{"formula": "ThPbSe", "sg": "P4/nmm", "xc": "GGA-PBEsol", "logarithmic mean energy of the phonons that couple [meV]": 10.7, "product of λ and the phonons' mean square energy [meV²]": 32}
{"formula": "Th₂PoTe", "sg": "Fm3̄m", "xc": "GGA-PBEsol", "logarithmic mean energy of the phonons that couple [meV]": 11.4, "product of λ and the phonons' mean square energy [meV²]": 14}
{"formula": "tantalum digermanide (TaGe₂)", "sg": "P6₂22", "xc": "GGA-PBEsol", "logarithmic mean energy of the phonons that couple [meV]": 16.3, "London penetration depth without defects [nm]": 64, "coherence length without defects [nm]": 230, "spread of the superconducting gap over the Fermi surface [%]": 25, "product of λ and the phonons' mean square energy [meV²]": 181}
{"formula": "ZrLuGe", "sg": "P4/nmm", "xc": "GGA-PBEsol", "logarithmic mean energy of the phonons that couple [meV]": 14.2, "London penetration depth without defects [nm]": 71, "coherence length without defects [nm]": 712, "product of λ and the phonons' mean square energy [meV²]": 125, "thermodynamic critical field at 0 K [mT]": 5}
{"formula": "Al₃Pd₂Y", "sg": "P6/mmm", "xc": "GGA-PBEsol", "logarithmic mean energy of the phonons that couple [meV]": 16.5, "London penetration depth without defects [nm]": 45, "coherence length without defects [nm]": 1589, "product of λ and the phonons' mean square energy [meV²]": 167}
{"formula": "Li3Zn", "sg": "Fm-3m", "xc": "GGA-PBEsol", "logarithmic mean energy of the phonons that couple [meV]": 10.3, "London penetration depth without defects [nm]": 39, "coherence length without defects [nm]": 174, "spread of the superconducting gap over the Fermi surface [%]": 33, "product of λ and the phonons' mean square energy [meV²]": 284}
{"formula": "GaNbTa₂B₄", "sg": "P3m1", "xc": "GGA-PBEsol", "logarithmic mean energy of the phonons that couple [meV]": 28.5, "London penetration depth without defects [nm]": 41, "coherence length without defects [nm]": 1535, "product of λ and the phonons' mean square energy [meV²]": 845}
{"formula": "Ta₂LiSe₄", "sg": "P3̄m1", "xc": "GGA-PBEsol", "logarithmic mean energy of the phonons that couple [meV]": 12.0, "London penetration depth without defects [nm]": 97, "coherence length without defects [nm]": 115, "spread of the superconducting gap over the Fermi surface [%]": 73, "product of λ and the phonons' mean square energy [meV²]": 149}
{"formula": "NbZr₂H₂", "sg": "I4/mmm", "xc": "GGA-PBEsol", "logarithmic mean energy of the phonons that couple [meV]": 15.6, "London penetration depth without defects [nm]": 51, "coherence length without defects [nm]": 48, "spread of the superconducting gap over the Fermi surface [%]": 31, "product of λ and the phonons' mean square energy [meV²]": 1206}
{"formula": "AgSrH₃", "sg": "Pm3̄m", "xc": "GGA-PBEsol", "logarithmic mean energy of the phonons that couple [meV]": 54.5, "product of λ and the phonons' mean square energy [meV²]": 1602}
{"formula": "CdNb₂C", "sg": "R3̄m", "xc": "GGA-PBEsol", "logarithmic mean energy of the phonons that couple [meV]": 21.1, "London penetration depth without defects [nm]": 66, "coherence length without defects [nm]": 1353, "product of λ and the phonons' mean square energy [meV²]": 347, "depairing current density without defects [MA/cm²]": 2}
{"formula": "NiSrN", "sg": "P4₂/mmc", "xc": "GGA-PBEsol", "logarithmic mean energy of the phonons that couple [meV]": 27.0, "product of λ and the phonons' mean square energy [meV²]": 135}
{"formula": "titanium(II) sulfide (TiS)", "sg": "P6₃/mmc", "xc": "GGA-PBEsol", "logarithmic mean energy of the phonons that couple [meV]": 24.1, "London penetration depth without defects [nm]": 70, "coherence length without defects [nm]": 374, "product of λ and the phonons' mean square energy [meV²]": 370}
{"formula": "ZrGe2", "sg": "Cmcm", "xc": "r²SCAN", "logarithmic mean energy of the phonons that couple [meV]": 19.5, "product of λ and the phonons' mean square energy in r2SCAN [meV²]": 141}
{"formula": "TcHf₂H", "sg": "I4̄m2", "xc": "GGA-PBEsol", "logarithmic mean energy of the phonons that couple [meV]": 15.6, "London penetration depth without defects [nm]": 70, "coherence length without defects [nm]": 343, "product of λ and the phonons' mean square energy [meV²]": 361, "thermodynamic critical field at 0 K [mT]": 11}
{"formula": "NiAs-type cobalt monoantimonide", "xc": "GGA-PBEsol", "logarithmic mean energy of the phonons that couple [meV]": 16.2, "product of λ and the phonons' mean square energy [meV²]": 96}
{"formula": "AuBaSi", "sg": "P2₁3", "xc": "GGA-PBEsol", "logarithmic mean energy of the phonons that couple [meV]": 13.4, "product of λ and the phonons' mean square energy [meV²]": 110}
{"formula": "Ga₂Tc₂LaB", "sg": "P4/mmm", "xc": "GGA-PBEsol", "logarithmic mean energy of the phonons that couple [meV]": 19.5, "product of λ and the phonons' mean square energy [meV²]": 257}
{"formula": "Sn₃InTe₄", "sg": "Pm3̄m", "xc": "GGA-PBEsol", "logarithmic mean energy of the phonons that couple [meV]": 8.7, "London penetration depth without defects [nm]": 94, "coherence length without defects [nm]": 642, "product of λ and the phonons' mean square energy [meV²]": 46}
{"formula": "Ir₂La₂I", "sg": "R3̄m", "xc": "GGA-PBEsol", "logarithmic mean energy of the phonons that couple [meV]": 9.1, "London penetration depth without defects [nm]": 84, "coherence length without defects [nm]": 1101, "product of λ and the phonons' mean square energy [meV²]": 57}
{"formula": "ZnAu₂Zr", "sg": "P4/mmm", "xc": "GGA-PBEsol", "logarithmic mean energy of the phonons that couple [meV]": 9.1, "London penetration depth without defects [nm]": 37, "coherence length without defects [nm]": 784, "product of λ and the phonons' mean square energy [meV²]": 82, "thermodynamic critical field at 0 K [mT]": 9}
{"formula": "GaNi", "sg": "P6/mmm", "xc": "GGA-PBEsol", "logarithmic mean energy of the phonons that couple [meV]": 18.4, "product of λ and the phonons' mean square energy [meV²]": 89}
{"formula": "LuAu2", "sg": "I4/mmm", "xc": "GGA-PBEsol", "logarithmic mean energy of the phonons that couple [meV]": 9.6, "product of λ and the phonons' mean square energy [meV²]": 22}
{"formula": "PtSrP", "sg": "P6₃/mmc", "xc": "GGA-PBEsol", "logarithmic mean energy of the phonons that couple [meV]": 12.6, "London penetration depth without defects [nm]": 51, "coherence length without defects [nm]": 187, "spread of the superconducting gap over the Fermi surface [%]": 40, "product of λ and the phonons' mean square energy [meV²]": 180}